DFT results

Within DFT (PBEsol), TiNbSnC [P-3m1, trigonal] (on the lattice of TiNbGaC) is found to have a calculated band gap of 0.00 eV.

CaPdZnGa [R3m, rhombohedral] was studied in r2SCAN meta-GGA, where its resistivity times mean free path, ρλ (in the basal plane) equals 9.633 10⁻¹⁶ Ω m² and its resistivity times mean free path, ρλ (along c) equals 25.82 10⁻¹⁶ Ω m².

Within HLE17, Rb3KPo2 [P-4m2] is found to have an electron effective mass of 0.34 electron masses.

Within DFT (PBEsol), FrInSe2 [R-3m, rhombohedral] is found to have a lowest optical phonon at the zone centre (negative if imaginary) of 42.97 cm⁻¹.